DFT results

Compound, Space group, Functional, Result
tetragonal V2Pd, "P4/nmm, tetragonal", PET-OMat-S (machine-learned potential), shear modulus (Hill average) 44.54 GPa; Young's modulus (Hill average) 123.1 GPa; elastic constant C11 225.1 GPa; elastic constant C12 151.7 GPa; elastic constant C13 148.7 GPa; elastic constant C33 211.9 GPa
orthorhombic TaAgPd, "Ama2, orthorhombic", SevenNet-0 (machine-learned potential), shear modulus (Hill average) 32.39 GPa; Young's modulus (Hill average) 90.86 GPa; highest zone-centre vibration of the computed cell 190.5 cm⁻¹; energy of mixing from TaPd2 and TaAg2 in the Cmcm structure 7.950 meV/atom; Poisson's ratio (Hill average) 0.403; longitudinal speed of sound in a polycrystal 3.906 km/s
rhombohedral RbRhS2, "R3m, rhombohedral", PET-MAD-S 1.6+D3(BJ) (machine-learned potential), shear modulus (Hill average) 37.82 GPa; Young's modulus (Hill average) 96.41 GPa; elastic constant C11 130.3 GPa; elastic constant C12 52.78 GPa; elastic constant C13 40.87 GPa; elastic constant C33 114.8 GPa
monoclinic YPb2BiO6, "C2/m, monoclinic", SevenNet-0 (machine-learned potential), shear modulus (Hill average) 47.08 GPa; Young's modulus (Hill average) 124.4 GPa; Poisson's ratio (Hill average) 0.321; longitudinal speed of sound in a polycrystal 4.585 km/s; transverse speed of sound in a polycrystal 2.352 km/s; elastic Debye temperature 312.8 K
orthorhombic InGa2Al3P6, "Pmm2, orthorhombic", PET-OMAD-S (machine-learned potential), shear modulus (Hill average) 39.99 GPa; Young's modulus (Hill average) 102.5 GPa; Poisson's ratio (Hill average) 0.281; Vickers hardness (empirical estimate) 6.039 GPa; longitudinal speed of sound in a polycrystal 6.202 km/s; transverse speed of sound in a polycrystal 3.421 km/s
monoclinic La4C4SO3, "Cm, monoclinic", MACE-MPA-0+D3(BJ) (machine-learned potential), shear modulus (Hill average) 18.78 GPa; Young's modulus (Hill average) 52.03 GPa; highest zone-centre vibration of the computed cell 1807 cm⁻¹; Poisson's ratio (Hill average) 0.385; longitudinal speed of sound in a polycrystal 4.488 km/s; transverse speed of sound in a polycrystal 1.940 km/s
La4N2Te3, C2/c, PBEsol, shear modulus (Hill average) 27.41 GPa; Young's modulus (Hill average) 70.84 GPa; Poisson's ratio (Hill average) 0.292; longitudinal speed of sound in a polycrystal 3.818 km/s; transverse speed of sound in a polycrystal 2.069 km/s
rhombohedral CaTl2O2, "R-3m, rhombohedral", PET-OMAD-S+D3(BJ) (machine-learned potential), shear modulus (Hill average) 26.95 GPa; Young's modulus (Hill average) 69.73 GPa; elastic constant C11 119.6 GPa; elastic constant C12 43.01 GPa; elastic constant C13 31.46 GPa; elastic constant C33 73.96 GPa
SrMgPd2Zn2, P-3m1, PET-OMat-S (machine-learned potential), shear modulus (Hill average) 22.39 GPa; Young's modulus (Hill average) 59.05 GPa; elastic constant C11 109.3 GPa; elastic constant C12 62.13 GPa; elastic constant C13 29.77 GPa; elastic constant C33 61.88 GPa
Be2Mg2Se3S, Cm, PBEsol, shear modulus (Hill average) 27.60 GPa; Young's modulus (Hill average) 72.33 GPa; Poisson's ratio (Hill average) 0.310; longitudinal speed of sound in a polycrystal 5.401 km/s; transverse speed of sound in a polycrystal 2.833 km/s
cubic Co2LiSn, "Fm-3m, cubic", PET-OMat-S (machine-learned potential), shear modulus (Hill average) 59.33 GPa; Young's modulus (Hill average) 153.0 GPa; elastic constant C11 168.6 GPa; elastic constant C12 97.56 GPa; elastic constant C44 83.66 GPa; Poisson's ratio (Hill average) 0.290
rhombohedral PbSn4S5, "R-3m, rhombohedral", PET-OMat-S (machine-learned potential), shear modulus (Hill average) 25.47 GPa; Young's modulus (Hill average) 65.94 GPa; elastic constant C11 86.02 GPa; elastic constant C12 30.03 GPa; elastic constant C13 44.44 GPa; elastic constant C33 72.17 GPa
orthorhombic Sn2Si5C, "Cmm2, orthorhombic", PET-OMat-S (machine-learned potential), shear modulus (Hill average) 44.07 GPa; Young's modulus (Hill average) 112.0 GPa; Poisson's ratio (Hill average) 0.271; Vickers hardness (empirical estimate) 6.654 GPa; longitudinal speed of sound in a polycrystal 5.992 km/s; transverse speed of sound in a polycrystal 3.361 km/s
LaTiSiGe2, I-4m2, PET-OMat-S (machine-learned potential), shear modulus (Hill average) 47.12 GPa; Young's modulus (Hill average) 118.9 GPa; elastic constant C11 147.2 GPa; elastic constant C12 65.21 GPa; elastic constant C13 57.61 GPa; elastic constant C33 106.4 GPa
orthorhombic Al3SnCu2, "Fmm2, orthorhombic", PET-OMat-S (machine-learned potential), shear modulus (Hill average) 27.35 GPa; Young's modulus (Hill average) 73.36 GPa; highest zone-centre vibration of the computed cell 260.5 cm⁻¹; energy of mixing from Al2Cu and Sn2Cu in the I4/mcm structure 64.79 meV/atom; Poisson's ratio (Hill average) 0.341; longitudinal speed of sound in a polycrystal 4.539 km/s
trigonal Hf3TaAl2C2, "P3m1, trigonal", PET-MAD-S 1.6 (machine-learned potential), shear modulus (Hill average) 113.1 GPa; Young's modulus (Hill average) 267.5 GPa; elastic constant C11 289.0 GPa; elastic constant C12 53.80 GPa; elastic constant C13 81.91 GPa; elastic constant C33 250.6 GPa
tetragonal W3Mo2Ru, "P4/mmm, tetragonal", PET-OMAD-S (machine-learned potential), shear modulus (Hill average) 90.35 GPa; Young's modulus (Hill average) 245.5 GPa; elastic constant C11 389.2 GPa; elastic constant C12 250.2 GPa; elastic constant C13 230.3 GPa; elastic constant C33 403.5 GPa
rhombohedral In2B2P3Sb, "R3m, rhombohedral", PET-OMAD-S (machine-learned potential), shear modulus (Hill average) 38.56 GPa; Young's modulus (Hill average) 99.84 GPa; elastic constant C11 123.6 GPa; elastic constant C12 49.97 GPa; elastic constant C13 49.79 GPa; elastic constant C33 198.5 GPa
cubic Cd3SnSe4, "Pm-3m, cubic", PET-OMAD-S (machine-learned potential), shear modulus (Hill average) 27.31 GPa; Young's modulus (Hill average) 71.59 GPa; highest zone-centre vibration of the computed cell 148.0 cm⁻¹; energy of mixing from CdSe and SnSe in the Fm-3m structure -3.038 meV/atom; Poisson's ratio (Hill average) 0.311; longitudinal speed of sound in a polycrystal 3.792 km/s
Pt2AgGa, P4/mmm, PET-OMat-S (machine-learned potential), shear modulus (Hill average) 52.89 GPa; Young's modulus (Hill average) 142.6 GPa; elastic constant C11 259.9 GPa; elastic constant C12 92.03 GPa; elastic constant C13 124.9 GPa; elastic constant C33 204.0 GPa
tetragonal BeCdGe2As4, "I-4, tetragonal", PET-OMat-S (machine-learned potential), shear modulus (Hill average) 33.27 GPa; Young's modulus (Hill average) 83.92 GPa; elastic constant C11 89.25 GPa; elastic constant C12 43.43 GPa; elastic constant C13 43.22 GPa; elastic constant C33 88.72 GPa
tetragonal ZrRu4Al3, "P4/mmm, tetragonal", MACE-MPA-0 (machine-learned potential), shear modulus (Hill average) 102.6 GPa; Young's modulus (Hill average) 260.9 GPa; elastic constant C11 316.1 GPa; elastic constant C12 127.7 GPa; elastic constant C13 113.8 GPa; elastic constant C33 373.8 GPa
hexagonal ordered Si0.5Ge0.5, "P-6m2, hexagonal", PET-OMAD-S (machine-learned potential), shear modulus (Hill average) 46.28 GPa; Young's modulus (Hill average) 115.2 GPa; energy relative to the zinc blende structure 2.09 meV/atom; Poisson's ratio (Hill average) 0.245; Vickers hardness (empirical estimate) 6.989 GPa; longitudinal speed of sound in a polycrystal 5.897 km/s
trigonal CsYBiH, "P3m1, trigonal", PET-MAD-S 1.6 (machine-learned potential), shear modulus (Hill average) 6.89 GPa; Young's modulus (Hill average) 18.30 GPa; elastic constant C11 33.80 GPa; elastic constant C12 17.72 GPa; elastic constant C13 12.73 GPa; elastic constant C33 17.77 GPa